When monoclinic GeOSe [P2<sub>1</sub>/c] is calculated with r2SCAN+rVV10, the in-plane m<sub>e</sub>* is 0.32 m_0, the electron density-of-states effective mass is 0.45 m_0, the CB effective density of states at 300 K is 7.6e+18 cm^-3, the gap to the next-higher conduction band is 0.67 eV, the effective mass of a hole (m*<sub>h</sub>) is 3.5 m_0 and the hole mass m<sub>h</sub> along the layers is 2.4 m_0.
We ran r2SCAN+rVV10 on IrI2Cl [C2/m] and found that its in-plane m<sub>e</sub>* is 1.1 m_0, its electron density-of-states effective mass is 1.7 m_0, its CB effective density of states at 300 K is 5.4e+19 cm^-3, its gap to the next-higher conduction band is 0.24 eV, its effective mass of a hole (m*<sub>h</sub>) is 2.5 m_0 and its hole mass m<sub>h</sub> along the layers is 2.2 m_0.
When monoclinic scandium chromium chloride (ScCrCl<sub>6</sub>) [C2] is calculated with r2SCAN+U+rVV10, the in-plane m<sub>e</sub>* is 9.5 m_0, the electron density-of-states effective mass is 7.4 m_0, the CB effective density of states at 300 K is 5.1e+20 cm^-3, the spacing of the two lowest conduction bands in the spin channel of the CBM is 0.04 eV, the separation between E<sub>c</sub>↑ and E<sub>c</sub>↓ is 0.82 eV and the effective mass of a hole (m*<sub>h</sub>) is 4.2 m_0.
When monoclinic Ca(BF<sub>4</sub>)<sub>2</sub> [C2/m] is calculated with DFT-r2SCAN, the in-plane m<sub>e</sub>* is 0.81 m_0, the electron density-of-states effective mass is 0.76 m_0, the CB effective density of states at 300 K is 1.7e+19 cm^-3, the gap to the next-higher conduction band is 0.74 eV, the effective mass of a hole (m*<sub>h</sub>) is 16 m_0 and the hole mass m<sub>h</sub> along the layers is 14 m_0.
We ran DFT-r2SCAN on triclinic palladium gold fluoride (PdAuF<sub>6</sub>) [P-1] and found that its in-plane m<sub>e</sub>* is 2.5 m_0, its electron density-of-states effective mass is 6.3 m_0, its CB effective density of states at 300 K is 4e+20 cm^-3, its spacing of the two lowest conduction bands in the spin channel of the CBM is 0.85 eV, its effective mass of a hole (m*<sub>h</sub>) is 1.9 m_0 and its hole mass m<sub>h</sub> along the layers is 1.2 m_0.
We ran r2SCAN+rVV10 on orthorhombic indium gallium selenide (InGaSe<sub>3</sub>) [Cmc2<sub>1</sub>] and found that its in-plane m<sub>e</sub>* is 0.16 m_0, its electron density-of-states effective mass is 0.15 m_0, its CB effective density of states at 300 K is 1.5e+18 cm^-3, its gap to the next-higher conduction band is 0.64 eV, its effective mass of a hole (m*<sub>h</sub>) is 0.80 m_0 and its hole mass m<sub>h</sub> along the layers is 1.3 m_0.
When monoclinic AgGaP<sub>2</sub>S<sub>6</sub> [C2] is calculated with r2SCAN+rVV10, the in-plane m<sub>e</sub>* is 0.39 m_0, the electron density-of-states effective mass is 0.40 m_0, the CB effective density of states at 300 K is 6.4e+18 cm^-3, the gap to the next-higher conduction band is 1.85 eV, the effective mass of a hole (m*<sub>h</sub>) is 1.1 m_0 and the hole mass m<sub>h</sub> along the layers is 0.88 m_0.
We ran r2SCAN+rVV10 on monoclinic aluminum rhodium chloride (AlRhCl<sub>6</sub>) [C2] and found that its in-plane m<sub>e</sub>* is 6.0 m_0, its electron density-of-states effective mass is 12 m_0, its CB effective density of states at 300 K is 1e+21 cm^-3, its gap to the next-higher conduction band is 0.04 eV, its effective mass of a hole (m*<sub>h</sub>) is 3.8 m_0 and its hole mass m<sub>h</sub> along the layers is 4.2 m_0.